First-principles data

* CHCHCHCC* → CHCHCH* + C2* on Si-terminated CoSi₂(111) with 16.1 preadsorbed Si atoms/nm², lateral cell area: 1.12 nm²: rev-vdW-DF2 (remark: the surface itself rearranges) length of the breaking C-C bond at the TS 2.20 Å, imaginary frequency of the transition state (magnitude, rigid slab) 393 cm⁻¹, net Bader charge of the adsorbate at the transition state -3.60 e, zero-point vibrational energy correction to the forward reaction barrier -0.09 eV
* gaseous AlEt2Cl⁺, doublet, cation of: chlorodiethylaluminium: ωB97X-D3(BJ) highest Hirshfeld spin population on one ethyl ligand 0.72, Hirshfeld spin population on the Cl atom 0.02
* gaseous TeO, name: tellurium monoxide: r2SCAN-D4//ωB97X-D3(BJ) (remark: not checked against measurements) vertical ionization energy 9.42 eV, adiabatic ionization potential 9.46 eV, VEA 1.48 eV, vertical photodetachment energy of the anion 1.63 eV
* a-InGaZnO (In:Ga:Zn = 4:2:3), H atom (of a hydroxyl; nearest O at 1.026 and 1.51 Å; its O has Zn at 2.00 Å (which has 4 O), In at 2.13 Å (6 O), In at 2.22 Å (6 O)) at interstitial H (charge +1; as a hydroxyl; nearest metals Zn at 2.2 Å, Zn at 2.6 Å, In at 2.6 Å, In at 2.7 Å and In at 2.8 Å): HSE06 on r2SCAN geometries (remark: such values missed their lab check, which had only other elements; a learned potential made the glass) C_Q(²H) 0.135 MHz, quadrupole asymmetry parameter η 0.10
* Ga₂O₃ (amorphous), Ga atom (bonded to 4 O; 3.77 Å from the defect) at an O vacancy (charge +2; the missing O was bonded to 3 Ga; nearest metals Ga at 1.7 Å, Ga at 2.0 Å, Ga at 2.0 Å, Ga at 3.0 Å and Ga at 3.5 Å): r2SCAN (remark: such values missed their lab check; a learned potential made the glass; includes a lasting rearrangement of the glass; the sign means little, as η is near 1) ⁷¹Ga NMR quadrupolar coupling parameter C_Q 2.7 MHz, quadrupole asymmetry parameter η 0.90
* the gas-phase protolysis Rh(acac)3 + HI → Rh(acac)2I + Hacac, Hacac: acetylacetone (enol), acac: acetylacetonate: ωB97X-D3(BJ) Rh–I internuclear separation for the new bond in the first-listed product 2.50 Å, Mayer bond order of the first product's new rhodium–iodine bond 1.16, q_Hirshfeld(Rh) in product 1 0.48 e, new H–O bond length in the second product 1.01 Å, MBO(H–O) for the new bond in the second product 0.86
* Si(001)-(2×1):H, reaction H* + H* → H2(g) (recombinative desorption; both atoms leave one Si atom) with both atoms from the first of two neighbouring top atoms that aren't dimerised (SiH-H and GeH-H), lateral cell area of 2.36 nm²: rev-vdW-DF2//r2SCAN+rVV10 (remark: not checked against measurements; includes a rearrangement after desorption) product desorption energy -0.25 eV
* gas-phase reaction B(nPr)3 → BH(nPr)2 + propene: PBE0-D3(BJ)//ωB97M-V (remark: the same calculation in ωB97M-V missed its lab check; the saddle lies below the separated products) ΔH‡ (298 K), one step 115.8 kJ/mol
* wurtzite GaN (space group P63mc), interstitial Ni, charge +2, spin 1, about C3v symmetry, nucleus: Ni with 6 N at 2.08 to 2.33 Å and 6 Ga at 2.29 to 2.63 Å, part of the defect and with the most spin: HSE06 (remark: transition-metal guests' couplings missed their lab check; much of the isotropic part may be the PAW potential's error; the orbital term is left out, and may be large) smallest-magnitude principal value of the ⁶¹Ni hyperfine tensor 60.6 MHz, ⁶¹Ni principal hyperfine coupling constant of intermediate magnitude 60.6 MHz, principal component of A(⁶¹Ni) with the largest absolute value 71.8 MHz, core-polarization component of the isotropic ⁶¹Ni HFCC 73.4 MHz
* a-InGaZnO (In:Ga:Zn = 5:1:6), In atom (bonded to 5 O; 2.72 Å from the defect) at interstitial H (charge +1; as a hydroxyl; nearest metals Zn at 2.5 Å, In at 2.6 Å, In at 2.7 Å, In at 3.1 Å and Ga at 3.2 Å): LAK on r2SCAN geometries (remark: such values missed their lab check, which had only other elements; a learned potential made the glass) QCC C_Q for In-115 -195 MHz
* a Si dangling bond (backed by two C and one N) near the interface of nitrided SiO2 on 4H-SiC(11-20), 0.6 Å into the 4H-SiC from interface 2, total charge 0, reaction: Si• + H2O → Si-OH + H: LC-ωPBE (remark: one path at one site in one model; the bonds that change differ from those named; an end point may not be fully relaxed; the path dips below its start; the reactants have a lower arrangement; not checked against measurements) Ea (forward) 0.99 eV, energy change of the reaction (products minus reactants) -0.03 eV
* a-InGaZnO (In:Ga:Zn = 5:1:3), O atom (bonded to 2 In, 1 Ga and 1 Zn; 3.88 Å from the defect) at interstitial H (charge +1; as a hydroxyl; nearest metals In at 2.6 Å, Zn at 2.6 Å, In at 2.6 Å, In at 2.6 Å and In at 2.7 Å): r2SCAN (remark: not checked against measurements; a learned potential made the glass; without the cell's charged background, about 0.2 eV higher per unit of positive charge; with the core hole its sign may differ) O 1s binding energy shift without final-state effects, relative to the O average in the defect-free film -0.01 eV, initial-state chemical shift of the O 1s XPS binding energy from the same atom's defect-free value 0.12 eV
* the gas-phase reaction MoO2Br2 + Si(OH)(OSiH3)3 → MoO2(OH)Br + SiBr(OSiH3)3, second reactant: a molecular model of a lone silanol; surface modeled: silica: r2SCAN-D4//ωB97X-D3(BJ) (remark: not checked against measurements) singlet TS enthalpy relative to isolated reactants (T = 298 K) 81.4 kJ/mol
* near-interface V_O, a-Al₂O₃ on bixbyite In₂O₃(001), 0.0 Å into the bixbyite In2O3 from interface 1, total charge 0, reaction: the O vacancy + H2 → 2 H on its cations: r2SCAN (remark: one path at one site in one model; not checked against measurements) Ea (forward) 0.82 eV, activation energy for the reverse reaction, Ea,r 0.95 eV, energy change of the reaction (products minus reactants) -0.13 eV
* isolated neutral Si–Cs diatomic system, for the lowest-energy unrestricted determinant found: scalar-relativistic ωB97M-V (remark: unlike r2SCAN's) difference between the numbers of majority- and minority-spin electrons at 1.1 Å 1, difference between the numbers of majority- and minority-spin electrons at 2.4 Å 1
* bare Mo(110) surface, (2,4-dimethylpentadienyl)(ethylcyclopentadienyl)ruthenium adsorbed, slab cell with a surface area of 1.12 nm²: r2SCAN+rVV10 (remark: crowded by its periodic images; the adsorbed molecule has a nearly broken bond) non-dissociative adsorption energy (negative if bound) -3.97 eV